crystal & symmetry & method & wavenumber of the most intense infrared band [1/cm] & band strength A of the most intense IR absorption [km/mol] & ΣI_IR [km/mol] & highest polar LO phonon frequency [1/cm] \\
\hline
Cs₂CeCl₆ (dicesium cerium hexachloride) & P3̄m1, #164 & r2SCAN+rVV10 and r2SCAN & 269 & 677 & 1212 & 304 \\